DFT results

Within LDA, CoNi$_{2}$Sb$_{8}$ (P$\bar{1}$) is found to have a density of electronic states g(E) within roughly 0.4 eV on either side of the Fermi level of 0.482 states/eV per atom.

NbIr (Pmma) was studied in WC, where its density of electronic states g(E) within roughly 0.4 eV on either side of the Fermi level equals 0.866 states/eV per atom.

Sc$_{4}$ZrO (C2/c) (uniaxial [100] strain of +3%) was studied in PBEsol, where its density of electronic states g(E) within roughly 0.4 eV on either side of the Fermi level equals 1.164 states/eV per atom, its strain-induced change in total energy equals 6.296 meV/atom and its uniaxial stress σ (positive in tension) equals 3.506 GPa.

B$_{2}$NAs (P3m1) (in the B$_{2}$NP lattice) was studied in r2SCAN, where its density of electronic states g(E) within roughly 0.4 eV on either side of the Fermi level equals 0.285 states/eV per atom.

Pb$_{2}$S$_{3}$ (P2$_{1}$/c) was studied in optB88-vdW, where its density of electronic states g(E) within roughly 0.4 eV on either side of the Fermi level equals 0.280 states/eV per atom.

Nb$_{2}$V$_{2}$Pt (Pm) (ordered, space group Pm, 52% unlike pairs) was studied in r2SCAN, where its density of electronic states g(E) within roughly 0.4 eV on either side of the Fermi level equals 1.044 states/eV per atom and its ΔE vs. P2/m order equals -14.55 meV/atom.

Within PBEsol, Fe$_{2}$Co$_{7}$Pt$_{3}$ (Cm) (biaxial ε$_{∥}$ = -2%, (001) plane) is found to have a density of electronic states g(E) within roughly 0.4 eV on either side of the Fermi level of 1.062 states/eV per atom, a DOS spin polarization near E$_{F}$ of -42.75 %, a maximum atom-resolved spin moment of 2.679 μ_B, a strain-induced change in total energy of 13.63 meV/atom and an average in-plane stress (tensile positive) of -9.720 GPa.

Within HSE06, GePb$_{8}$C$_{3}$ (P3m1) is found to have a density of electronic states g(E) within roughly 0.4 eV on either side of the Fermi level of 0.360 states/eV per atom.